{"compound": "amorphous Se57As34In9", "method": "r2SCAN+rVV10", "remark": "a learned potential made the glass", "⟨Z*⟩ of As [e]": 1.58, "⟨Z*⟩ of In [e]": 2.96, "⟨Z*⟩ of Se [e]": -1.42}